Computed values

Task: estimate the ωB97M-V/C-PCM//B3LYP-D4 result for the aqueous reaction CH3C(O)OOH + Si(OH)3(SiH3) → CH3COOH + Si(OH)3(OSiH3) (undissociated molecules at 1 mol/L in pure water, no explicit solvent) (remark: checked against only a few measurements).
Answer: Gibbs energy of reaction at 25 °C -550.5 kJ/mol

Q: What does ωB97M-V/C-PCM//B3LYP-D4 give for the aqueous reaction Si(NH2)3(NHCH3) + H3PO4 → CH3(NH2) + Si(NH2)3(OP(O)(OH)2) (undissociated molecules at 1 mol/L in pure water, no explicit solvent) (remark: checked against only a few measurements)?
A: The Gibbs energy of reaction at 25 °C is -76.5 kJ/mol.

Task: estimate the r2SCAN-D4/SMD//B3LYP-D4 result for the aqueous reaction H2O2 + Ge(GeH3)3(SiH2OH) → H2O + Ge(GeH3)3(OSiH2OH) (undissociated molecules at 1 mol/L in pure water, no explicit solvent) (remark: checked against only a few measurements).
Answer: Gibbs energy of reaction at 25 °C -431.0 kJ/mol

Q: What does DLPNO-CCSD(T)/CBS//B3LYP-D4 plus ωB97M-V/SMD solvation give for the aqueous reaction H2O2 + H16Si10 (SMILES [SiH2]1[SiH]2[SiH2][SiH]3[SiH2][SiH]1[SiH2][SiH]([SiH2]2)[SiH2]3) → H2O + H16OSi10 (SMILES O[Si]12[SiH2][SiH]3[SiH2][SiH]([SiH2][SiH]([SiH2]3)[SiH2]1)[SiH2]2) (undissociated molecules at 1 mol/L in pure water, no explicit solvent) (remark: checked against only a few measurements)?
A: The Gibbs energy of reaction at 25 °C is -404.4 kJ/mol.

Task: estimate the ωB97M-V/SMD//B3LYP-D4 result for the aqueous reaction Br2 + InCl2(AsH2)(H2O) → AsH2Br + InBrCl2(H2O) (undissociated molecules at 1 mol/L in pure water, no explicit solvent) (remark: checked against only a few measurements).
Answer: Gibbs energy of reaction at 25 °C -188.9 kJ/mol and electronic energy of reaction -188.9 kJ/mol

Task: estimate the r2SCAN-D4/SMD//B3LYP-D4 result for the HF + GeH₂F(GeH₃) reaction yielding GeHF₂(GeH₃) + H₂ in water (undissociated molecules at 1 mol/L in pure water, no explicit solvent) (remark: checked against only a few measurements; the continuum hydrates HF too weakly).
Answer: Gibbs energy of reaction at 25 °C -50.6 kJ/mol

Task: estimate the LC-ωPBE-D3(BJ)/SMD//B3LYP-D4 result for the aqueous reaction H2O2 + GeF3(GeH3) → H2O + GeF3(OGeH3) (undissociated molecules at 1 mol/L in pure water, no explicit solvent) (remark: checked against only a few measurements).
Answer: Gibbs energy of reaction at 25 °C -331.6 kJ/mol

Q: What does r2SCAN-D4/SMD//B3LYP-D4 give for the aqueous reaction HCl + Si(OH)2(SiH3)2 → SiCl(OH)2(SiH3) + SiH4 (undissociated molecules at 1 mol/L in pure water, no explicit solvent) (remark: checked against only a few measurements)?
A: The Gibbs energy of reaction at 25 °C is -117.3 kJ/mol.

Q: What does LC-ωPBE-D3(BJ)/SMD//B3LYP-D4 give for the conversion of Si(CH₃)₃(NHSi(NH₂)₃) and H₂O into Si(CH₃)₃(NH₂) and Si(OH)(NH₂)₃ in water (undissociated molecules at 1 mol/L in pure water, no explicit solvent) (remark: checked against only a few measurements)?
A: The Gibbs energy of reaction at 25 °C is -37.1 kJ/mol.

Task: estimate the ωB97M-V/C-PCM//B3LYP-D4 result for the reaction HF + Sn(OH)₃(OIn(OH)₂(H₂O)) → In(OH)₃(H₂O) + SnF(OH)₃ in aqueous solution (undissociated molecules at 1 mol/L in pure water, no explicit solvent) (remark: checked against only a few measurements).
Answer: Gibbs energy of reaction at 25 °C -17.2 kJ/mol

Task: estimate the DLPNO-CCSD(T)/CBS//B3LYP-D4 plus ωB97M-V/SMD solvation result for the reaction HBr + Mo(O)₂(OH)(OMo(O)₂(OH)) → Mo(O)₂Br(OH) + Mo(O)₂(OH)₂ in aqueous solution (undissociated molecules at 1 mol/L in pure water, no explicit solvent) (remark: checked against only a few measurements).
Answer: Gibbs energy of reaction at 25 °C -13.6 kJ/mol

Q: What does ωB97M-V/SMD//B3LYP-D4 give for the aqueous process yielding Si(OSiH₃)₃(OC(O)(CH₃)) + H₂O from CH₃COOH + Si(OH)(OSiH₃)₃ (undissociated molecules at 1 mol/L in pure water, no explicit solvent) (remark: checked against only a few measurements)?
A: The Gibbs energy of reaction at 25 °C is 20.9 kJ/mol and the electronic energy of reaction is 1.9 kJ/mol.

Task: estimate the PBE0-D3(BJ)/SMD//B3LYP-D4 result for the reaction H₂O + Si(OH)₃(OSiF₂(OH)) → SiF₂(OH)₂ + Si(OH)₄ in aqueous solution (undissociated molecules at 1 mol/L in pure water, no explicit solvent) (remark: checked against only a few measurements).
Answer: Gibbs energy of reaction at 25 °C -2.1 kJ/mol

Task: estimate the r2SCAN-D4/SMD//B3LYP-D4 result for the reaction between H₂O and Y(OH)₂(OSi(OH)₃)(H₂O) in water yielding Si(OH)₄ and Y(OH)₃(H₂O) (undissociated molecules at 1 mol/L in pure water, no explicit solvent) (remark: checked against only a few measurements).
Answer: Gibbs energy of reaction at 25 °C 26.9 kJ/mol

Task: estimate the r2SCAN-D4/SMD//B3LYP-D4 result for the aqueous reaction H3PO4 + GeH2(SiH3)2 → P(O)(OH)2(OGeH2SiH3) + SiH4 (undissociated molecules at 1 mol/L in pure water, no explicit solvent) (remark: checked against only a few measurements).
Answer: Gibbs energy of reaction at 25 °C -8.5 kJ/mol

Task: estimate the DLPNO-CCSD(T)/CBS//B3LYP-D4 plus ωB97M-V/SMD solvation result for the reaction H₂O₂ + Si(OH)₃(OAl(OH)₂(H₂O)) → Al(OH)₂(OOH)(H₂O) + Si(OH)₄ in aqueous solution (undissociated molecules at 1 mol/L in pure water, no explicit solvent) (remark: checked against only a few measurements).
Answer: Gibbs energy of reaction at 25 °C 31.0 kJ/mol